First-principles data

Calculations on Ba₂CN₂Cl₂ (C2/m, #12) with DFT-LDA yield a volume of 23 Å³ per atom.
Calculations on CaPbCdO2Br2 (Cm) with vdW-DF-C09 yield an energy of formation of -2.0 eV per atom.
With SevenNet-0 (machine-learned potential), we obtain for Al5PAsSb3 (R3m) a shear modulus (Hill average) of 20.73 GPa, a Young's modulus (Hill average) of 55.20 GPa, an elastic constant C11 of 81.38 GPa, an elastic constant C12 of 39.55 GPa, an elastic constant C13 of 37.58 GPa and an elastic constant C33 of 101.0 GPa.
Calculations on Ti5WIn2 (I4/mmm) with DFT (PBEsol) yield an elastic constant C33 of 159.4 GPa, an elastic constant C44 of 78.09 GPa, a Poisson's ratio (Hill average) of 0.314, a longitudinal speed of sound in a polycrystal of 5.065 km/s, a transverse speed of sound in a polycrystal of 2.640 km/s and an elastic Debye temperature of 340.5 K.
With DFT (r2SCAN), we obtain for BaTa₂O₆ (barium metatantalate) (C2/m, #12) a static permittivity of 14. Measurements on BaTa2O6 (phase not stated) find a static permittivity of 22 (film).
With rVV10, we obtain for Zr₂S₂SeTe (P3m1, #156) (on the lattice of Pt2S2SeTe) a lowest optical phonon at the zone centre (negative if imaginary) of 65.29 cm⁻¹.
Calculations on KAsF₄ (C2, #5) (+0.75% biaxial strain in the (001) plane) with r²SCAN+D3(BJ)-ATM yield a calculated smallest direct gap of 5.397 eV.
With HSE03, we obtain for GaAlPAs (R3m) (on the lattice of InAlPAs) a calculated band gap of 1.2 eV.